Calculations on polar orthorhombic (Pca21) Hf0.5Zr0.5O2 with N on 3.12% of the anion sites and compensating vacancies on 1.56% of the O sites ((001) film at 0% biaxial strain, one quasi-random Hf16Zr16O61N2 cell, uniform polarization reversal with the polar and spacer layers swapping roles) with LDA (remark: the same calculation in r2SCAN+rVV10 missed its lab check; real films switch at far lower fields) yield an Ec,int from the path's maximum slope, forward direction of 12.2 MV/cm and an intrinsic switching field from the maximum slope of the energy path, backward of 8.4 MV/cm.
Calculations on GaN (wurtzite), Mg content 16.7% and Hf content 16.7% of cation sites ((0001) film at -2% biaxial strain, one quasi-random Ga32Mg8Hf8N48 cell, uniform polarization reversal through the layered hexagonal structure) with LDA (remark: the same calculation in r2SCAN+rVV10 missed its lab check; real films switch at far lower fields) yield an Ec,int from the path's maximum slope, forward direction of 35.9 MV/cm and an intrinsic switching field from the maximum slope of the energy path, backward of 36.1 MV/cm.